{"formula": "cubic Ba₂TiIrO₆", "sg": "Fm3̄m, no. 225", "xc": "r2SCAN", "μ_Ti [μB]": -0.05, "μ_Ir [μB]": 0.44, "μ_O [μB]": 0.08}
{"formula": "monoclinic V₃Se₂S₂", "sg": "C2/m, no. 12", "xc": "r2SCAN", "maximum local spin magnetic moment μ_spin within a sphere [μB]": 1.85}
{"formula": "Fe6CoPt", "sg": "R-3m", "xc": "r2SCAN", "hyperbolic window width [eV]": 0.00, "⟨ε2^inter⟩ (800–2500 nm)": 41}
{"formula": "monoclinic Cs₃KTc₂O₈", "sg": "C2/m, no. 12", "xc": "r2SCAN", "hole eff. mass (b direction) [m_e]": 5.0, "effective mass of holes at 2° to the a-axis [m_e]": 9.0, "hole effective mass at 2° from the normal to the ab plane [m_e]": 33}
{"formula": "orthorhombic Na₄LiVCl₈", "sg": "Cmmm, no. 65", "xc": "HSE06", "calculated electronic band gap [eV]": 3.06}
{"formula": "tetragonal CaMgMo₂O₈", "sg": "I4̄m2, no. 119", "xc": "r2SCAN", "nearest-neighbour Mo–O distance [Å]": 1.76, "nearest-neighbour Mg–O distance [Å]": 2.20, "nearest-neighbour Ca–O distance [Å]": 2.25}
{"formula": "monoclinic Sr₂Ni₅Sn₄", "sg": "C2/m, no. 12", "xc": "r2SCAN", "average Sr Bader charge [e]": 1.37, "average Ni Bader charge [e]": -0.38, "average Sn Bader charge [e]": -0.21}
{"formula": "monoclinic K₃La₂YO₆", "sg": "C2/m, no. 12", "xc": "r2SCAN", "nearest-neighbour Y–O distance [Å]": 2.32, "nearest-neighbour La–O distance [Å]": 2.45, "nearest-neighbour K–O distance [Å]": 2.79}
{"formula": "orthorhombic Zr₃Pd₃In₂Al", "sg": "Amm2, no. 38", "xc": "r2SCAN", "remark": "metallic, and in good metals electrons carry most of the heat", "K/G": 2.30, "longitudinal speed of sound [km s⁻¹]": 5.08, "transverse elastic wave velocity vt [km s⁻¹]": 2.66, "average acoustic velocity [km s⁻¹]": 2.98, "θ_Debye [K]": 333, "κ_min [W/m-K]": 0.82}
{"formula": "orthorhombic Hf₂Co₂Al", "sg": "Cmmm, no. 65", "xc": "r2SCAN", "nearest-neighbour Co–Al distance [Å]": 2.39, "nearest-neighbour Hf–Co distance [Å]": 2.60}
{"formula": "tetragonal YSn₃", "sg": "I4/mmm, no. 139", "xc": "r2SCAN", "ratio of absorption cross-section to particle volume for a small sphere suspended in water at wavelengths of 400 to 700 nm [μm²/μm³]": 11, "ratio of absorption cross-section to particle volume for a small sphere suspended in water at wavelengths of 700 to 1350 nm [μm²/μm³]": 2.4}
{"formula": "Tl3RhF7", "sg": "P1", "xc": "r²SCAN+rVV10", "nearest-neighbour Rh–F distance [Å]": 1.90, "nearest-neighbour Tl–F distance [Å]": 2.33}
{"formula": "monoclinic Cs₂Au₂P₂S₆", "sg": "C2/m, no. 12", "xc": "r²SCAN+rVV10", "hole eff. mass (b direction) [m_e]": 1.1, "hole effective mass along a direction 10° from [101̄] [m_e]": 1.2, "hole effective mass along a direction 17° from [101] [m_e]": 6.7}
{"formula": "orthorhombic YRuSi", "sg": "Pnma, no. 62", "xc": "r2SCAN", "electronic DOS at the Fermi energy [per eV per atom]": 0.76}
{"formula": "2H-MoSe₂", "xc": "r²SCAN + SOC", "valence-band spin-splitting energy [meV]": 0.00, "spin-splitting coefficient αVB [eV Å]": 0.00, "conduction-band spin splitting [meV]": 0.00, "coefficient α of the linear-in-k spin splitting in the conduction band [eV Å]": 0.00}
{"formula": "monoclinic C₁₁H₈Br₂N₄", "sg": "Cc, no. 9", "xc": "r²SCAN+rVV10", "electron occupation of the 2p subshell per carbon atom": 2.6, "occupied C 2p band centre relative to the VBM [eV]": -5.58, "electron occupation of the 1s subshell per hydrogen atom": 0.6, "occupied H 1s band centre relative to the VBM [eV]": -6.67, "electron occupation of the 2p subshell per nitrogen atom": 3.7, "occupied N 2p band centre relative to the VBM [eV]": -4.51}
{"formula": "trigonal Ca(SCN)₂·4H₂O", "sg": "P3₂21, no. 154", "xc": "r²SCAN+rVV10", "calcium electric field gradient (Vzz) [×10²¹ V/m²]": 2.01, "EFG asymmetry (Ca)": 0.11, "modulus of the calcium nuclear quadrupole coupling e²Qq/h [MHz]": 1.99, "frequency of the uppermost Ca NQR line [MHz]": 0.425, "carbon electric field gradient (Vzz) [×10²¹ V/m²]": -3.19, "EFG asymmetry (C)": 0.06}
{"formula": "orthorhombic NiCo₂O₄", "sg": "Imma, no. 74", "xc": "r²SCAN+U", "m*_DOS (electrons) [m_e]": 3.9, "conduction band effective density of states Nc at 300 K [cm^-3]": 1.9e+20, "energy distance to the next-lowest conduction band with the same spin orientation [eV]": 0.01, "hole mass [m_e]": 6.1, "density of states effective mass of holes [m_e]": 8.6, "hole effective density of states (Nv) at 300 K [cm^-3]": 6.4e+20}
{"formula": "triclinic C₂₈H₃₆S₂", "sg": "P1̄, no. 2", "xc": "r²SCAN+rVV10", "m*_DOS (electrons) [m_e]": 3.6, "conduction band effective density of states Nc at 300 K [cm^-3]": 1.7e+20, "E_CB2 − E_CB1 [eV]": 0.68, "hole mass [m_e]": 5.7, "density of states effective mass of holes [m_e]": 5.1, "hole effective density of states (Nv) at 300 K [cm^-3]": 2.8e+20}
{"formula": "tetragonal DyCoIn₅", "sg": "P4/mmm, no. 123", "xc": "r2SCAN", "interband ε2 at 0.5 eV": 37, "interband ε2 at 0.75 eV": 35, "interband ε2 at 1 eV": 29, "interband ε2 at 1.25 eV": 26, "interband ε2 at 1.5 eV": 26, "interband ε2 at 2 eV": 37}
{"formula": "MgPt2Cu", "sg": "Cmmm", "xc": "r2SCAN", "ε′(633 nm)": -3.6, "imaginary part of the dielectric function at 633 nm": 18}
{"formula": "tetragonal Sc₂Au₃", "sg": "I4/mmm, no. 139", "xc": "r2SCAN", "elastic stiffness constant C11 [GPa]": 154, "elastic stiffness constant C12 [GPa]": 114, "elastic stiffness constant C13 [GPa]": 95.7, "elastic stiffness constant C33 [GPa]": 186, "elastic stiffness constant C44 [GPa]": 49.1, "elastic stiffness constant C66 [GPa]": 79.3}
{"formula": "C12H10Br3N3O2", "sg": "P-1", "xc": "HSE06", "calculated electronic band gap [eV]": 1.95}
{"formula": "cubic Fr₂LiYbCl₆", "sg": "Fm3̄m, no. 225", "xc": "r²SCAN+rVV10", "μ0M [T]": 0.041}
{"formula": "monoclinic LiNpTi₂O₈", "sg": "C2/m, no. 12", "xc": "r²SCAN shifted to the HSE06 gap + SOC", "long-wavelength refractive index": 2.31, "electronic part of the relative permittivity (εel)": 5.36, "optical constant n at 589 nm": 2.46, "double refraction at long wavelengths": 0.130, "optical birefringence at 589 nm": 0.166, "absorption threshold for vertical transitions at α = 1 μm⁻¹ [eV]": 2.49}
{"formula": "LaZn3Si", "sg": "I4mm", "xc": "r2SCAN", "nearest-neighbour Zn–Si distance [Å]": 2.45, "minimum Zn–Zn interatomic distance [Å]": 2.53, "nearest-neighbour La–Si distance [Å]": 3.19}
{"formula": "tetragonal Ca₅In₄Ge", "sg": "P4/mmm, no. 123", "xc": "r2SCAN", "unscreened plasma energy of the conduction electrons [eV]": 5.56, "lowest of the three principal unscreened plasma energies [eV]": 4.97, "lowest plasmon energy ħω_pl [eV]": 11.65, "localised surface plasmon Q factor (−ε1/ε2) for 633 nm light": 1.1, "opaque-surface solar absorptance α_sol [%]": 31, "fraction of daylight transmitted by a 10-nm-thick film [%]": 41}
{"formula": "triclinic C₁₄H₁₈Cl₂N₆O₆", "sg": "P1̄, no. 2", "xc": "r²SCAN+rVV10 shifted to the HSE06 gap", "long-wavelength refractive index": 1.71, "electronic part of the relative permittivity (εel)": 2.93, "optical constant n at 589 nm": 1.75, "double refraction at long wavelengths": 0.340, "optical birefringence at 589 nm": 0.372, "Abbe coefficient": 28}
{"formula": "monoclinic Ba₂CdSbP", "sg": "P2₁/m, no. 11", "xc": "r²SCAN+rVV10", "electron eff. mass (13° off the (100) normal) [m_e]": 0.53, "b-axis electron effective mass [m_e]": 0.55, "me* (13° from [001]) [m_e]": 0.89}
{"formula": "monoclinic Mn₃NbO₈", "sg": "Cc, no. 9", "xc": "r²SCAN+U", "conduction-band effective mass [m_e]": 8.90}
{"formula": "rhombohedral Na₂YPuO₆", "sg": "R3, no. 146", "xc": "r2SCAN", "mean atomic volume [Å3/atom]": 13.8}
{"formula": "monoclinic MnFe₆Al₃", "sg": "P2₁/m, no. 11", "xc": "r2SCAN", "electronic DOS at the Fermi energy [per eV per atom]": 0.49}